formula & case & theory & result \\
\hline
3-atom Bi cluster on the bare ZrN(100) surface & most stable horizontal arrangement & r²SCAN+rVV10 & shortest Bi-Bi distance within the cluster 2.99 Å; shortest distance to a surface Zr atom 3.14 Å; net Bader charge on the cluster -1.23 e; net Hirshfeld spin moment on the cluster 0.0 μB; adhesion energy against the free cluster frozen in this shape (positive if bound) 4.49 eV \\
Bi6 cluster on Al(111) & most stable horizontal arrangement & r²SCAN+rVV10 & shortest Bi-Bi distance within the cluster 3.10 Å; shortest distance to a surface Al atom 2.80 Å; net Hirshfeld spin moment on the cluster 0.0 μB; adhesion energy against the free cluster frozen in this shape (positive if bound) 9.58 eV \\